## Si segregant at the Σ11 (113)[1-10] STGB in fcc Ir, solute on the Ir site 1.3 Å away from the interface plane, boundary area of 0.86 nm² per solute atom
r²SCAN results
remark: this method missed its lab check
E_seg vs. substitutional solute in bulk Ir (E_seg < 0: segregation favored): -0.54 eV